DFT results

Task: estimate the r2SCAN meta-GGA result for a substitutional beryllium impurity at the tin site in rutile tin dioxide (space group P42/mnm, no. 136) (remark: this charge state isn't settled).
Answer: displacement of the Be atom from the lattice site (charge +2) 0.89 Å